Calculated properties

formula & symmetry & system & theory & result \\
\hline
β-carborundum & - & +1% (001) biaxial strain, out-of-plane dimension fixed & DFT-PBEsol & mean nearest-neighbour distance 1.902 Å; shortest Si–neighbor distance in the first coordination shell 1.902 Å; largest Si–ligand distance in the first coordination shell 1.902 Å \\
InBN$_{2}$ & P$\bar{4}$m2, tetragonal & +1% (110) biaxial strain, out-of-plane dimension fixed & DFT-PBEsol & mean nearest-neighbour distance 1.787 Å; shortest In–neighbor distance in the first coordination shell 2.122 Å; largest In–ligand distance in the first coordination shell 2.122 Å \\
Mg$_{2}$BaP$_{2}$ & P$\bar{3}$m1, trigonal & lattice parameters set to BaCd$_{2}$P$_{2}$ values & DFT-PBEsol & mean nearest-neighbour distance 2.747 Å; average distance from the Mg site to its 4 nearest neighbors 2.632 Å \\
rhombohedral germanium monotelluride & - & -3% uniaxial deformation along [1$\bar{1}$00], cell otherwise fixed & DFT-r2SCAN & mean nearest-neighbour distance 2.774 Å; shortest Ge–neighbor distance in the first coordination shell 2.774 Å; largest Ge–ligand distance in the first coordination shell 3.270 Å \\